Formula  Symmetry  System  Method  Remark  Result  measured
ordered AuGaSe1.5Te0.5  #5  -  rev-vdW-DF2  without LO-TO splitting  highest optical phonon frequency at Γ 237 1/cm  -
Rb3AuSeS  #161  -  PET-OMAD-S (machine-learned potential)  -  elastic tensor component C44 7.28 GPa; Poisson's ratio (Hill) 0.313; longitudinal wave speed cL in a polycrystal 2.513 km/s; transverse sound velocity vt of the polycrystalline aggregate 1.312 km/s; elastic Debye temperature θD 131.9 K  -
ordered Mg0.25Cd0.25Zn0.5S0.75Se0.25  #8  -  PET-OMAD-S (machine-learned potential)  -  bulk elastic modulus 63 GPa  -
scandium germanide (ScGe2)  #63  +1.2% uniaxial strain along [001]  PET-OMAD-S (machine-learned potential)  -  cell volume per atom 17.8 A^3/atom  -
molybdenum titanium telluride (Mo2TiTe6)  #12  on the lattice of Zr2TiTe6  r2SCAN+rVV10  -  D(E) averaged from about 0.2 eV below to about 0.2 eV above EF 0.530 states/eV per atom  -
SnGe3  P-4m2  +1% biaxial strain in the (001) plane, other dimensions held  DFT (r2SCAN)  -  ⟨dNN⟩ 2.547 Å; distance from tin to the closest atom in its first coordination shell 2.635 Å; longest Sn–neighbour distance in the first coordination sphere 2.635 Å  -
MnB2  Cmmm  -  optB88-vdW  not the ground state  net magnetization 0.63 μB per atom  MnB2 (AlB2 type, P6/mmm): saturation moment per atom 0.0633 μB
intermetallic MgLa2Y  #99  +0.8% biaxial strain in the (001) plane  DFT (r2SCAN)  -  out-of-plane strain normal to (001) -1.140 %  -
intermetallic WRu2Cu  #40  -  hybrid DFT (HSE06)  -  theoretical E_gap 0.00 eV  -
francium osmium fluoride (FrOsF6)  #166  -  optB86b-vdW+SOC  -  maximum local spin moment 2.027 Bohr magnetons; highest atom-resolved orbital moment mL in absolute value 0.149 Bohr magnetons  -
intermetallic Ti3Mn2Fe  #123  +3% biaxial strain in the (001) plane, other dimensions held  PBEsol+SOC  -  net magnetization 0.22 μB per atom  -
ordered Hf0.5Zr0.5As0.5P0.5  #186  -  vdW-DF3-opt1  doubtful: it includes the strain energy of another functional's geometry  ΔHf -1.34 eV atom⁻¹  -
copper oxide (CuO)  #131  on the lattice of AgO  DFT (LDA)  -  D(E) averaged from about 0.2 eV below to about 0.2 eV above EF 0.608 states/eV per atom; ⟨vF⟩ 2.782 10⁵ m/s  -
titanium palladium nitride (Ti2PdN)  #166  -  DFT (PBEsol)  -  bulk elastic modulus 203 GPa  -
Al6PAs5  #21  -0.75% biaxial strain in the (001) plane  PET-MAD-S 1.6 (machine-learned potential)  -  average lattice thermal conductivity at 300 K 52.97 W m⁻¹ K⁻¹; Tr(κL)/3 at 300 K with zero isotopic mass variance 52.97 W m⁻¹ K⁻¹  -
Ni6In5Sn  R32  -  r2SCAN+rVV10  -  D(E) averaged from about 0.4 eV below to about 0.4 eV above EF 0.498 states/eV per atom  -